Computed values

Formula; Space group; System; Method; Remark; Result
tetragonal ordered CdZr0.5Hf0.5O3; P4/mmm, no. 123; -; GGA-PBEsol; -; formation energy -2.25 eV per atom
monoclinic ordered Si0.5Sn0.5; Cm, no. 8; -; SevenNet-0 (machine-learned potential); -; volume 27.4 Å³ per atom
AuTe2I; Pmma; -3% biaxial strain in the (001) plane; LAK; -; theoretical band gap 0.00 eV
tetragonal Pb-Sn compound PbSn; I-4m2, no. 119; at 1 GPa; GGA-PBE; -; change in volume -2.277 %
trigonal BiAsPI; P3m1, no. 156; at 0.5 GPa; GGA-PBEsol; -; change in volume -1.123 %
Sn2Si3CGe4; R3m; -; GGA-PBEsol; -; density of states within about 0.2 eV of the Fermi level 0.138 states/eV per atom
orthorhombic Ti-Nb compound TiNb; Cmmm, no. 65; -; DFT-LDA; doubtful: it includes the strain energy of another functional's geometry; energy relative to the P3m1 structure -140.4 meV/atom
PbGe; F-43m; -; r²SCAN+rVV10; -; formation energy 0.26 eV per atom
hexagonal Mn-Ir compound Mn3Ir; P63/mmc, no. 194; +1.6% (10-10) biaxial strain; PET-OMAD-S (machine-learned potential); -; "energy relative to the unstrained cell 9.486 meV/atom; mean in-plane stress, positive in tension 8.231 GPa"
As; -; atomically thin sheet, uniaxial strain of +2% in the sheet plane, transverse to the shortest primitive vector; revTPSS; -; ionization potential 4.51 eV
cubic ordered Al0.75In0.25P; P-43m, no. 215; +1% (001) biaxial strain, out-of-plane dimension fixed; GFN1-xTB (tight binding); -; "energy relative to the unstrained cell 2.119 meV/atom; mean in-plane stress, positive in tension 1.463 GPa"
tetragonal gallium aluminum antimonide (Ga2AlSb3); I-4m2, no. 119; -; HSE06@PBE; -; theoretical smallest direct gap 0.982 eV